Calculated properties

SrUCl6 (R-3, #148) / r2SCAN+U / net magnetization 0.25 μB per atom
SrNiPdSb2 (P4/nmm, #129) / DFT-r2SCAN / absorptive part of the interband relative permittivity at 3 eV 6.9 / absorptive part of the interband relative permittivity at 5 eV 9.2
K4Pa3NpO12 (Im-3m, #229) / r2SCAN shifted to the HSE06 gap / optical absorption edge at 10 μm⁻¹ (direct transitions only) 5.14 eV / 589 nm absorption coefficient due to k-conserving transitions 0.00 per μm / limiting efficiency of a 0.5-micrometre-thick solar cell based on the direct absorption spectrum 0.1 %
BaWS4 (I4_1/a, #88) / r2SCAN+rVV10 / calculated energy gap 1.73 eV